Simulation summary

Within r²SCAN with HSE06's shift, amorphous Hf0.84Si0.16O2 (remark: a learned potential made the glass) is found to have a calculated Tauc gap of 5.683 eV and a refractive index at 633 nm of 1.976.
amorphous Si0.6B0.22Al0.13Zr0.05O1.825 was studied in r²SCAN with HSE06's shift (remark: a learned potential made the glass), where its calculated Tauc gap equals 5.831 eV and its refractive index at 633 nm equals 1.516.
Within r²SCAN with HSE06's shift, amorphous Si0.29Se0.71 (remark: a learned potential made the glass; this method failed a lab check: Tauc gap, between like materials) is found to have a calculated Tauc gap of 2.184 eV.
Within r²SCAN with HSE06's shift, amorphous Ta0.58Hf0.26Zn0.09Nb0.07O2.235 (remark: a learned potential made the glass) is found to have a calculated Tauc gap of 4.576 eV and a refractive index at 633 nm of 2.107.
amorphous Si0.63B0.22Zn0.15O1.74 was studied in r²SCAN with HSE06's shift (remark: a learned potential made the glass), where its calculated Tauc gap equals 5.687 eV and its refractive index at 633 nm equals 1.522.
amorphous Ge0.22Si0.23S0.55 was studied in r²SCAN with HSE06's shift (remark: a learned potential made the glass; this method failed a lab check: Tauc gap, between like materials), where its calculated Tauc gap equals 1.474 eV.
Within r²SCAN with HSE06's shift, amorphous In0.06Ge0.06As0.26Se0.62 (remark: a learned potential made the glass; this method failed a lab check: Tauc gap, between like materials) is found to have a calculated Tauc gap of 1.546 eV.
amorphous Ti0.69Nb0.17Ge0.14O2.085 was studied in r²SCAN with HSE06's shift (remark: a learned potential made the glass), where its calculated Tauc gap equals 4.077 eV and its refractive index at 633 nm equals 2.274.
amorphous Ti86Te14 oxide was studied in r²SCAN with HSE06's shift (remark: a learned potential made the glass), where its calculated Tauc gap equals 3.701 eV and its refractive index at 633 nm equals 2.381.
Within r²SCAN with HSE06's shift, amorphous In0.66Zn0.18W0.16O1.65 (remark: a learned potential made the glass) is found to have a calculated Tauc gap of 3.126 eV and a refractive index at 633 nm of 2.106.
amorphous Al47Mg21Ca20Si12 oxynitride with 15% N was studied in r²SCAN with HSE06's shift (remark: a learned potential made the glass), where its calculated Tauc gap equals 4.419 eV and its refractive index at 633 nm equals 1.727.
amorphous Si74B26 oxynitride with 47% N was studied in r²SCAN with HSE06's shift (remark: a learned potential made the glass), where its calculated Tauc gap equals 5.505 eV and its refractive index at 633 nm equals 1.698.
amorphous Ge0.19Te0.69Se0.12 was studied in r²SCAN with HSE06's shift (remark: a learned potential made the glass; this method failed a lab check: Tauc gap, between like materials), where its calculated Tauc gap equals 0.679 eV.
Within r²SCAN with HSE06's shift, amorphous Zr0.64Hf0.36Ox (remark: a learned potential made the glass) is found to have a calculated Tauc gap of 5.037 eV and a refractive index at 633 nm of 2.157.
Within r²SCAN with HSE06's shift, amorphous Ge0.41Se0.59 (remark: a learned potential made the glass; this method failed a lab check: Tauc gap, between like materials) is found to have a calculated Tauc gap of 1.258 eV.
Within r²SCAN with HSE06's shift, amorphous Ge0.36P0.13Te0.51 (remark: a learned potential made the glass; this method failed a lab check: Tauc gap, between like materials) is found to have a calculated Tauc gap of 0.456 eV.
amorphous Ge0.1As0.19Te0.21Se0.5 was studied in r²SCAN with HSE06's shift (remark: a learned potential made the glass; this method failed a lab check: Tauc gap, between like materials), where its calculated Tauc gap equals 1.205 eV.
amorphous Ge0.39Sb0.16Te0.45 was studied in r²SCAN with HSE06's shift (remark: a learned potential made the glass; this method failed a lab check: Tauc gap, between like materials), where its calculated Tauc gap equals 0.487 eV.
Within r²SCAN with HSE06's shift, amorphous Zr49Sc32Hf19 oxynitride with 9% N (remark: a learned potential made the glass) is found to have a calculated Tauc gap of 4.126 eV and a refractive index at 633 nm of 2.221.
Within r²SCAN with HSE06's shift, amorphous Ti0.57Nb0.43O2.215 (remark: a learned potential made the glass) is found to have a calculated Tauc gap of 4.085 eV and a refractive index at 633 nm of 2.316.
amorphous Zr0.54Ti0.26Al0.2O1.9 was studied in r²SCAN with HSE06's shift (remark: a learned potential made the glass), where its calculated Tauc gap equals 4.395 eV and its refractive index at 633 nm equals 2.171.
amorphous SiAlOxNy (Si:Al = 85:15, O:N = 38:62) was studied in r²SCAN with HSE06's shift (remark: a learned potential made the glass), where its calculated Tauc gap equals 4.856 eV and its refractive index at 633 nm equals 1.834.
amorphous SiMgOxNy (Si:Mg = 79:21, O:N = 42:58) was studied in r²SCAN with HSE06's shift (remark: a learned potential made the glass), where its calculated Tauc gap equals 5.141 eV and its refractive index at 633 nm equals 1.839.
Within r²SCAN with HSE06's shift, amorphous Ta0.62Hf0.2Ba0.18O2.13 (remark: a learned potential made the glass) is found to have a calculated Tauc gap of 4.876 eV and a refractive index at 633 nm of 2.015.